Computed values

the gas-phase reaction N(CH3)3 → CH3N(CH2)CH3 + H was studied in a collision-limit estimate on PBE0-D3(BJ) with Lindemann falloff (remark: not checked against measurements), where its log10 of an upper bound on the rate constant in s⁻¹ at 300 °C, in 100 Pa of N2 equals -15.9. Within a collision-limit estimate on r²SCAN-D4//PBE0-D3(BJ) with Lindemann falloff, the gas-phase reaction SiBr3Cl → SiBr2Cl + Br (remark: not checked against measurements) is found to have a log10 of an upper bound on the rate constant in s⁻¹ at 300 °C, in 100 Pa of N2 of -16.3. the gas-phase reaction Al(CH3)3 → Al(CH3)2 + CH3 was studied in a collision-limit estimate on ωB97M-V//PBE0-D3(BJ) with Lindemann falloff (remark: not checked against measurements), where its log10 of an upper bound on the rate constant in s⁻¹ at 300 °C, in 100 Pa of N2 equals -14.8. Within a collision-limit estimate on PBE0-D3(BJ) with Lindemann falloff, the gas-phase reaction CH3NC(CH3)NCO → CH3C(N)NCO + CH3 (remark: not checked against measurements) is found to have a log10 of an upper bound on the rate constant in s⁻¹ at 300 °C, in 100 Pa of N2 of -11.2. Within a collision-limit estimate on PBE0-D3(BJ) with Lindemann falloff, the gas-phase reaction SiH3I → SiH3 + I (remark: not checked against measurements) is found to have a log10 of an upper bound on the rate constant in s⁻¹ at 300 °C, in 100 Pa of N2 of -13.9. the gas-phase reaction Al(MeCp)I2 → AlHI2 + cyclo[C(CH2)CHCHCHCH] was studied in transition-state theory on ωB97M-V//PBE0-D3(BJ) with Lindemann falloff (remark: this method missed its lab check on main-group rates; a bond opens before this saddle, over an unknown barrier), where its log10 of an upper bound on the rate constant in s⁻¹ at 300 °C, in 100 Pa of N2 equals -7.4. the gas-phase reaction RhCl(CO)2 → RhCl(CO) + CO was studied in a collision-limit estimate on ωB97M(2)//PBE0-D3(BJ) with Lindemann falloff (remark: not checked against measurements; spin-orbit coupling is treated only roughly; the products need a change of spin), where its log10 of an upper bound on the rate constant in s⁻¹ at 300 °C, in 100 Pa of N2 equals -3.5. Within a collision-limit estimate on ωB97M(2)//PBE0-D3(BJ) with Lindemann falloff, the gas-phase reaction CH3I → CH3 + I (remark: not checked against measurements) is found to have a log10 of an upper bound on the rate constant in s⁻¹ at 300 °C, in 100 Pa of N2 of -9.5. the gas-phase reaction IrO2 → IrO + O was studied in a collision-limit estimate on ωB97M(2)//PBE0-D3(BJ) with Lindemann falloff (remark: not checked against measurements; spin-orbit coupling is treated only roughly), where its log10 of an upper bound on the rate constant in s⁻¹ at 300 °C, in 100 Pa of N2 equals -42.9. Within a collision-limit estimate on PBE0-D3(BJ) with Lindemann falloff, the gas-phase reaction NbH3Cp2 → NbH3Cp + Cp (remark: not checked against measurements) is found to have a log10 of an upper bound on the rate constant in s⁻¹ at 300 °C, in 100 Pa of N2 of -20.0. the gas-phase reaction Ru(acac)3 → Ru(acac)2(CH3) + CH3C(O)CHCO (acac: acetylacetonate) was studied in transition-state theory on r²SCAN-D4//ωB97M-V with Lindemann falloff (remark: the same calculation in ωB97M-V missed its lab check on main-group rates; the saddle lies below the separated products; a bond opens before this saddle, over an unknown barrier), where its log10 of an upper bound on the rate constant in s⁻¹ at 300 °C, in 100 Pa of N2 equals -5.6. the gas-phase reaction MoOCl → MoO + Cl was studied in a collision-limit estimate on r²SCAN-D4//PBE0-D3(BJ) with Lindemann falloff (remark: not checked against measurements), where its log10 of an upper bound on the rate constant in s⁻¹ at 300 °C, in 100 Pa of N2 equals -32.1. Within a collision-limit estimate on CCSD(T)//PBE0-D3(BJ) with Lindemann falloff, the gas-phase reaction Al(acac)(CH3)2 → Al(CH3)2 + acac (acac: acetylacetonate) (remark: not checked against measurements) is found to have a log10 of an upper bound on the rate constant in s⁻¹ at 300 °C, in 100 Pa of N2 of -31.5. the gas-phase reaction NbCl3 → NbCl2 + Cl was studied in a collision-limit estimate on ωB97M(2)//PBE0-D3(BJ) with Lindemann falloff (remark: not checked against measurements), where its log10 of an upper bound on the rate constant in s⁻¹ at 300 °C, in 100 Pa of N2 equals -23.8. Within a collision-limit estimate on CCSD(T)//PBE0-D3(BJ) with Lindemann falloff, the gas-phase reaction NbOCl3 → NbOCl2 + Cl (remark: not checked against measurements) is found to have a log10 of an upper bound on the rate constant in s⁻¹ at 300 °C, in 100 Pa of N2 of -22.3. the gas-phase reaction SiF2 → SiF + F was studied in a collision-limit estimate on r²SCAN-D4//PBE0-D3(BJ) with Lindemann falloff (remark: not checked against measurements), where its log10 of an upper bound on the rate constant in s⁻¹ at 300 °C, in 100 Pa of N2 equals -47.4.